First-principles data

formula; space group; functional; remark; E_form [eV/atom]
Na4SiCN4; C2/m; PET-OMat-S (machine-learned potential); doubtful: the cell isn't fully relaxed; -0.3
LaYPt2B2N2; P4mm; HSE06; doubtful: it includes the strain energy of another functional's geometry; -1.2